r2SCAN+rVV10 run on w-AlN(0001) capacitor (Au(111) electrodes, shorted, V = 0), 8 cation layers thick, fcc Au strained to match the film, abrupt interfaces, single domain, layers numbered along the polarization direction (remark: not checked against measurements; the electrode is strained by up to 6.6%) finished: mean cation Bader charge in cation plane 7 = 2.41 e, mean cation Bader charge in cation plane 8 = 2.33 e
HSE06 at r2SCAN's lattice run on 4H-silicon carbide, O_C, 4H host, defect with charge +2 and trigonal C3v symmetry finished: mean distance from O to 4 Si neighbours (for the defect's O) = 2.003 Å
HSE06 run on 2H-tungsten disulfide, Cl_S-N_S, 2H polytype, at the measured lattice, charge 0, C3v symmetry, local vibrational mode: the 3rd highest of 3, mostly of atoms other than the defect's N, in a phonon gap (remark: its lab check passed, but had no case like this) finished: harmonic wavenumber = 203 cm-1
ωB97M-V/SMD//B3LYP-D4 run on transition state 2 for aqueous-phase rupture of the Si–N bond by H₂O in a Si(OH)3-NHSi(CH3)3 cluster representing SiCN, 3 further explicit waters, in pure water, associative path; at this point: Si-N breaks finished: Si-N Wiberg bond order (bond to the leaving group) = 0.11, intrinsic atomic orbital charge on the central Si = 1.92 e, intrinsic atomic orbital charge on the leaving N = -0.98 e
LDA run on Pca2₁ HfO2 with 3.12% Sr on cation sites, compensated by vacancies on 1.56% of O sites, in-plane lattice fixed to the polar phase's (001) plane at -2% biaxial strain, most stable orientation of this phase, one Hf31SrO63 special quasirandom structure (remark: not checked against measurements) finished: shortest edge of the pseudocubic cell = 4.882 Å, middle edge of the pseudocubic cell = 5.089 Å, longest edge of the pseudocubic cell = 5.213 Å
optB86b-vdW run on 1L-ZrSe2 on polar 1L-In2S3 (α-In2Se3 type), (1×1)/(1×1) heterostructure, polar layer lattice-matched by strain, upon switching its polarization from away from to toward ZrSe2 (remark: not checked against measurements; rough, as the gap is nearly or fully closed) finished: change in energy = 0.79 meV/Å², change in the valence band offset (ZrSe2's edge minus the polar layer's) = -1.418 eV, change in the mean electrostatic potential at ZrSe2's atoms relative to the polar layer's = 1.372 V
PBEsol on HSE06 geometries run on InGaZnO4 (IGZO) (P2/m), Si_Ga-V_In, Ga and Zn ordered in rows, charge -1, spin 1/2, on the In site with 6 O at a mean 2.19 Å, about C1 symmetry, nucleus: In with 6 O at 2.14 to 2.24 Å, 5.06 Å from the atom with the most spin (remark: the isotropic part lacks core polarization) finished: isotropic ¹¹⁵In hyperfine coupling a = -5.61 MHz, axial ¹¹⁵In hyperfine coupling b (A∥ = a + 2b) = 0.24 MHz
HISS + one-dimensional multiphonon theory with HSE06 coupling run on diamond cubic silicon (Fd-3m), Ta_Si, μ_tot(q = 0) = 1 μB, μ_tot(q = -1) = 2 μB (remark: other routes probably dominate; such values missed their lab check badly, and real capture can be far faster) finished: direct multiphonon capture cross-section at 300 K (electron capture at charge 0) = 4.6e-22 cm²
B2GP-PLYP-D3(BJ)//ωB97X-D3(BJ) run on gas-phase dissociative electron attachment e⁻ + SnH2(OMe2) → SnH2⁻ + Me2O (remark: not checked against measurements) finished: thermochemical threshold energy at 0 K = -0.43 eV
r2SCAN run on anatase titanium dioxide (I4_1/amd), Au_i finished: Bader charge of the Au atom (defect charge +3) = 1.09 e, Bader charge of the Au atom (defect charge +1) = 0.40 e
r2SCAN+rVV10 run on a-Si3N4 with an areal density of 4.3 per nm² for NH2 and 4.3 per nm² for NH, reaction Ru(tmm)(CO)3 → RuC7H6O3(NH2)* (in which the surface's Si-N bond parts, with what it took from the surface in brackets; Ru(tmm)(CO)3 = tricarbonyl(trimethylenemethane)ruthenium), cell footprint 1.16 nm² (remark: one patch of a glass that a learned potential made; the slab has a lower form) finished: O-Si distance at the transition state (a bond that the reaction forms) = 2.17 Å, C-N distance at the transition state (a bond that the reaction forms) = 1.51 Å, Si-N distance at the transition state (a bond that the reaction breaks) = 1.98 Å, lower bound on the transition state's imaginary frequency = 155 cm-1
transition-state theory on rev-vdW-DF2//r2SCAN+rVV10 run on TiN(111), with a full layer of O in the places of the next N, and H on one O in three, carrying the product of O-H* + RuCp2 → O-Ru(C5H5)* + CpH, reaction Ru(C5H5)* + H2 → RuH(C5H5)* + H* (with that H on an atom that held the fragment), surface cell area 0.93 nm², p = 10 Pa (remark: not checked against measurements) finished: Arrhenius activation energy of the reaction from the adsorbed state (250 °C) = 0.75 eV, log10 of the rate constant of the reaction from the adsorbed state in s⁻¹ (250 °C) = 4.5, log10 of the reverse rate constant in s⁻¹ (250 °C) = 12.8, log10 of the forward rate per site in s⁻¹, ignoring the reverse reaction (250 °C) = -3.3
r2SCAN ΔSCF on r2SCAN+rVV10 geometries run on clean cubic TaN(100) in a distorted geometry, surface Ta atom (bonded to 5 N, and to C of the adsorbate; 0.5 Å below the adsorbate-free surface's top heavy atom) beside reacted acetylacetone (enol) (split into C5H7O (on Ta) and OH (on Ta)), θ = 0.65 nm⁻² (remark: its lab check passed, but had no case like this; the thin slab distorts; the surface is metastable, as it has a lower form; the slab is probably too thin, so it may be 0.4 eV off; its calibration, in a metal, may not carry over; other products may be lower) finished: core-level Ta 4f7/2 binding energy (from the Fermi level, calibrated to one measured line) = 23.52 eV
HSE06 ΔSCF run on a-HfO2 on a-SiO2, O atom (bonded to 3 Hf at 2.05 to 2.29 Å; 2.8 Å from the defect's centre; 1.7 Å into the amorphous HfO2 from the interface) at Ti on Hf's site (charge -3; spin moment 1 μB; at the interface) in a stack (remark: atoms' shifts narrowly missed their lab check; one small model of the interface; the mean of any spin-split line; includes a wider rearrangement of the stack; atoms move off their sites) finished: core-level O 1s binding-energy shift (relative to the same atom without the defect) = -2.02 eV
RPBE//rev-vdW-DF2 run on reaction Ni(iPr-dad)2(g) + 2 SiH2I2(g) → NiSi2(s) + 2 CH3C(CH2)NH2(g) + 2 CH2CNH(g) + 3 C2H4(g) + 4 HI(g), iPr-dad: 1,4-diisopropyl-1,4-diazabutadiene (remark: this method missed its lab check, putting depositions too far uphill) finished: electronic reaction energy = 5.42 eV, reaction free energy with each gas at 1 bar (200 °C) = -1.57 eV, reaction free energy with each gas at 1 bar (300 °C) = -2.88 eV, reaction free energy with each gas at 1 bar (400 °C) = -4.18 eV
CCSD(T)//ωB97X-D3(BJ) run on the gas-phase dissociative electron attachment e⁻ + MoBr(CO)3 → Mo(CO)3⁻ + Br (remark: not checked against measurements) finished: thermochemical threshold energy at 0 K = 1.66 eV
r2SCAN+rVV10 run on Mo(110), with half a layer of O in threefold hollows (2×1), reaction BuSH → SBu* + H* (by S-H scission, with the H going to the surface's O; BuSH = butanethiol), 1.12 nm² cell finished: Bader charge of the reacting Mo atom at the transition state = 0.73 e, Bader charge of the reacting O atom at the transition state = -1.14 e, Bader charge of the reacting S atom at the transition state = -0.41 e, Bader charge of the reacting H atom at the transition state = 0.36 e
r2SCAN run on cubic Y2O3 (Ia-3), Zr on Y's site, charge +1, on the Y site with 6 O at 2.25 to 2.33 Å (remark: such values missed their lab check) finished: initial-state O 1s binding-energy shift from the perfect crystal (mean over 4 atoms 2.1 Å from the defect's centre) = 0.66 eV, initial-state O 1s binding-energy shift from the perfect crystal (mean over 2 atoms 2.2 Å from the defect's centre) = 0.54 eV, initial-state O 1s binding-energy shift from the perfect crystal (mean over 2 atoms 4.0 Å from the defect's centre) = 0.25 eV
r2SCAN ΔSCF on r2SCAN+rVV10 geometries run on hydroxylated m-ZrO2(-111) slab with 4.5 bridge-bonded OH per nm² of surface, Cl atom (bonded to Zr of the surface; accepting 2 H bonds from O) of reacted HCl (split into Cl (on Zr) and H (on O)), θ = 0.75 nm⁻² (remark: not checked against measurements; other products may be lower) finished: core-level Cl 2p3/2 binding-energy shift (relative to Cl bonded to H in gaseous HCl) = -4.50 eV, initial-state part of the Cl 2p3/2 shift (relative to Cl bonded to H in gaseous HCl) = -1.84 eV, final-state (screening) part of the Cl 2p3/2 shift (relative to Cl bonded to H in gaseous HCl) = -2.66 eV
r2SCAN run on InGaZnO4 (R3m) with Sc on 25% of the In sites (3.1×10²¹ cm⁻³), crystal with Ga and Zn in separate layers, periodic array of neutral dopants, at the undoped r2SCAN lattice, no spin-orbit coupling (remark: not checked against measurements) finished: shift of the valence band edge on doping (aligned at the host's cores) = 0.002 eV, spectral weight kept by the valence band edge = 99 %, share of the valence band edge on Sc = 0.1 %, shift of the conduction band edge on doping (aligned at the host's cores) = 0.289 eV, spectral weight kept by the conduction band edge = 95 %, share of the conduction band edge on Sc = 1.8 %
r2SCAN run on coincidence interface of Ru(0001) with N-terminated wurtzite AlN(000-1), 4:3 lattice match, 30° rotation, strains of 0.5% and 0.5% in AlN (remark: an idealized interface) finished: shortest Ru-Al distance across the interface = 2.83 Å, shortest Ru-N distance across the interface = 2.20 Å
ωB97M-V/SMD//B3LYP-D4 run on the aqueous cleavage of the Ge-S bond of GeH2(OH)-SGeH3 (a cluster model of GeS2) by water, 3 further explicit waters, in pure water, associative path (remark: this method missed its lab check; rough, as its top isn't a saddle) finished: Gibbs energy barrier at 25 °C (largest rise from the reactants or any minimum reached first) = 95.1 kJ/mol, log10 of the Eyring rate per bond in s⁻¹ (25 °C, in pure water) = -3.9
DD-RSH-CAM run on zinc-blende BP (F-43m), Ni on B's site (remark: this method missed its lab check on levels) finished: emission width at 300 K (electron capture at charge 0) = 0.25 eV
r2SCAN run on corundum-type gallium oxide, Li_i finished: distance from the Li atom to its nearest neighbour, O (charge +1) = 1.99 Å